Calculated properties

Crystal & Symmetry & Case & Method & Remark & Result \\
\hline
N2O adsorbed at the bare (10-10) facet of AlN & - & coverage 1.08 per nm², intact & ωB97M-V//r²SCAN+rVV10 & not checked against measurements & ΔE_ads (negative means binding) -1.93 eV \\
InP (F-43m) with B on 3.12% of the In sites (6.1×10²⁰ cm⁻³) & - & periodic array of neutral dopants, at the undoped r2SCAN+rVV10 lattice, no spin-orbit coupling & HSE06 on r²SCAN geometries & this method missed its lab check & theoretical dopant-induced band-gap change ΔE_g between host-derived band edges -0.152 eV \\
the reaction Ir(hfac)(CO)2* → Ir(hfac)(CO)* + CO* on Ir(111) precovered with 6.2 CH3 per nm² & - & 1.61 nm² cell, hfac: hexafluoroacetylacetonate & harmonic transition-state theory on rev-vdW-DF2 & this method missed its lab check on clean surfaces' barriers; may be too fast, as any rise to the separated fragments isn't counted & log10 of the forward rate coefficient in s⁻¹ at 200 °C 10.0; log10 of the forward rate coefficient in s⁻¹ at 300 °C 10.5; log10 of the forward rate coefficient in s⁻¹ at 400 °C 10.9; log10 of the reactive uptake coefficient at 300 °C, excluding site blocking by the layer 0.0 \\
nickel monosilicide & Pnma & In randomly substituted for Si, 12.0 per 100 lattice sites, or 24% of the Si sites & LDA on PBEsol geometries & a cell changed shape, which a film might not allow & g(E_F), electronic density of states per atom at the Fermi level 0.24 states/(eV atom) \\
zinc-blende cadmium monosulfide & - & K at the Cd position & r2SCAN & - & number of unpaired electrons (q = +1) 0.0; number of unpaired electrons (q = 0) 1; number of unpaired electrons (q = -1) 0.0 \\
AuAl2 & Fm-3m & Cu migration by the vacancy mechanism, on Al's site, paired with a vacancy of Al & RPBE on r²SCAN geometries & not checked against measurements & E_b(solute–vacancy), with E_b > 0 for attraction 0.05 eV \\
Ru(0001) with a (2×2) O adlayer at quarter-monolayer coverage in hcp hollows & - & band of the C-C stretch of CH bonded to two C and Pt (mixed with the bend of CH bonded to two C and Pt; the 2nd highest in wavenumber of 4 such; one mode per cell) at the reacting site after the step Pt(MeCp)Me3 → C9H15Pt* + H* (Pt(MeCp)Me3 dissociates at a C-H bond of the ring's methyl), 1.0 nm² cell & rev-vdW-DF2 & such values missed their lab check in r2SCAN+rVV10; the product may have lower forms & harmonic frequency ω 1345 1/cm \\
polar Pca2₁ Hf0.75Zr0.25O2 containing Ca on 6.25% of cation sites together with compensating O-site vacancies on 3.12% of O sites & - & stress-free, one quasi-random Hf23Zr7Ca2O62 cell, uniform polarization reversal with oxygen crossing the cation planes, through Pbcm & r²SCAN+rVV10 & not checked against measurements & ΔE_sw (switching barrier) 147.0 meV per formula unit; end-point energy difference of the switching path (final minus initial) at fixed dopant arrangement -3.2 meV per formula unit; half of the polarisation reversal 2P_s along the c-axis 64.4 μC cm⁻² \\
an O vacancy with added S near the interface of amorphous HfO2 on amorphous In2O3 & - & 0.0 Å into the amorphous HfO2 from interface 1 & r2SCAN & one site in one model; one charge is only metastable; the glass itself may hold the carrier; the same calculation in HSE06 missed its lab check & (+2/+1) charge transition level above the a-In2O3 VBM 1.33 eV \\
theta-aluminum(III) oxide & - & Al vacancy, on the Al site with 4 O neighbours at a mean 1.77 Å, net spin 2 μB at charge -1 and 1 μB at charge -2, in a metastable form at charge -2 & HSE06 & such values missed their lab check & free-to-bound emission linewidth at 0 K (hole capture in charge state -2) 0.67 eV \\
clean GaP(110) surface & - & neutral Cd atom on Ga's site, 1.25 nm² cell & r²SCAN+rVV10 & - & Bader partial charge on cadmium in the outermost atomic layer 0.59 e; q(Cd) from Bader partitioning, layer 2 0.57 e; Bader atomic charge of Cd in layer 3 0.58 e; QTAIM charge of the Cd atom in the fourth atomic layer 0.59 e; Bader charge of Cd in the sixth atomic layer 0.58 e \\
indium gallium oxide (amorphous, 1 In per 2 Ga) & - & O atom (bonded to 2 In and 1 Ga; 2.92 Å from the defect) at an O vacancy (charge +2; the missing O was bonded to 2 In and 1 Ga; nearest metals In at 2.2 Å, In at 2.3 Å, Ga at 2.8 Å, Ga at 3.3 Å and Ga at 3.5 Å) & LAK on r²SCAN geometries & such values missed their lab check; a learned potential made the glass; includes a lasting rearrangement of the glass & ¹⁷O QCC (C_Q) 5.79 MHz \\
one hydrogen atom introduced into the amorphous TaC structure & - & mean over cells, without zero-point energy & r2SCAN & not checked against measurements; for H in metallic glasses such barriers are mostly above the measured ones; a learned potential made the glass & energy barrier to permeation per permeating atom measured from gas-phase H2 1.16 eV \\
indium gallium oxide (amorphous, 2 In per 1 Ga) & - & O atom (neighbours Ga at 2.01 Å (which has 5 O), In at 2.14 Å (5 O), In at 2.15 Å (6 O), In at 2.37 Å (6 O)), defect-free, quenched sample 4 & LAK ΔSCF on r²SCAN geometries & not checked against measurements; a learned potential made the glass & ΔBE(O 1s) relative to the O mean in the defect-free film -0.13 eV \\
reaction Co(acac)3* → Co(CH3C(O)CHC(CH2)O)(acac)2* + H* on Si-terminated CoSi2(111) precovered with 16.1 Si per nm² & - & 1.49 nm² cell, acac: acetylacetonate & harmonic transition-state theory on RPBE//rev-vdW-DF2 & may be too fast, as any rise to the separated fragments isn't counted & log10 of the reactive sticking probability at 300 °C -37.4 \\
zinc telluride & F-43m & Te vacancy, charge +2 & HSE06 (partly with r²SCAN force constants) + T-matrix & not checked against measurements; the defect's scattering is probably a little low; a charged defect's resonance can depend on the cell's size; a lower structure may have been missed; this charge state may not be the stable one & lowest resonance frequency of phonon scattering from scattering phase shifts, sharp and broad resonances alike 2.5 THz \\